Simulation summary

When the reaction In* + 3 F* + 2 Hacnac(g) → In vacancy + InF(acnac)2(g) + 2 HF(g) (acnac = 4-iminopent-2-en-2-olate) at a top In atom (originally bonded to 6 F) on (01-12) surface of InF3 (1.17 nm^2 surface supercell) is calculated with rev-vdW-DF2//r2SCAN+rVV10 (remark: r2SCAN+rVV10 missed its lab check on which materials etch), the total reaction energy per atom removed is 3.26 eV.
We ran harmonic transition-state theory on rev-vdW-DF2 on the reaction H2* → 2 H* on Rh(211) precovered with 2.2 (EtCp) per nm² (1.78 nm² cell) (remark: this method missed its lab check on clean surfaces' barriers; the layer rearranges into a higher form than its reference, and a lower one may exist; the search may have missed a lower arrangement of the layer) and found that its log10 of the site-normalized backward rate constant in s⁻¹ at unit coverages, 300 °C is 5.5 and its log10(reaction probability per collision from the gas) at 300 °C, site blocking by the layer ignored is -1.1.
When a defect pair of a N dopant on an O site and a C dopant on an O site in HfO2 (hafnium oxide) (space group Pca2_1, orthorhombic) (charge +1, at a 4-fold site of O, C1 symmetry, local vibrational mode: the only one, mainly a stretch of N-C) is calculated with PBEsol at r2SCAN's lattice (remark: its lab check passed, but had no case like this), the ω_harm is 1332 1/cm.
When an ordered monolayer of the thiol C8H18S (R-SH → RS* + ½ H2, R = octyl) on bare RuAl(110) is calculated with rev-vdW-DF2 (remark: this kind of calculation missed its lab check; r2SCAN+rVV10's magnetism here may be an artefact), the SAM packing density with the lowest energy per adsorbate (3.19 vs 3.99 vs 5.32) is 3.99 molecules/nm².
We ran LAK on r2SCAN geometries on an O atom (bonded to 2 In and 2 Ga at 1.87 to 2.59 Å) in In-Ga-Zn oxide (amorphous, 2:3:1 metal atomic ratio) (defect-free, melt-quenched sample 3) (remark: such values missed their lab check; a learned potential made the glass) and found that its nuclear quadrupole coupling constant C_Q of ¹⁷O is 3.64 MHz.
We ran rev-vdW-DF2 on r2SCAN+rVV10 geometries on one CO2 molecule in amorphous As2Se3 (at one cell's bottleneck, centred 2.23 Å from the nearest atom of the undisturbed glass, closest contact C to As 2.92 Å) (remark: not checked against measurements; a learned potential made the glass; a lower path may be missing) and found that its overall permeation barrier along the optimal minimum-energy path (MEP) through the glass, referenced to the isolated gas species is 0.85 eV and its migration barrier from the lowest-energy site to the highest saddle point on the most favorable path through the glass is 0.95 eV.
We ran r2SCAN ΔSCF on r2SCAN+rVV10 geometries on an N atom (in NH2; bonded to 2 H, and to In of the surface) of the adsorbed product of the step NH3 → NH2* + H* (NH3 dissociates at a bond to H) on clean InAs(110) (adsorbate coverage of 0.64 per nm²) (remark: not checked against measurements; the product may have lower forms) and found that its shift in N 1s core ionisation energy relative to nitrogen attached to 3 H in NH3 gas is -4.09 eV, its N 1s initial-state shift vs. N bound to 3 H in NH3(g) is -0.45 eV and its final-state contribution to the N 1s core-level shift relative to N bonded to 3 H in gas-phase NH3 is -3.64 eV.
We ran HSE on a defect pair of a vacant Al site and a Hf dopant on an Al site in AlN (aluminum nitride) (charge state +1, total spin 3/2, point group approx. Cs) (remark: the ground state is unsure) and found that its N↑ − N↓ summed over all Al atoms is 0.03 electrons, its N↑ − N↓ summed over all Hf atoms is -0.01 electrons and its N↑ − N↓ summed over all N atoms is 2.98 electrons.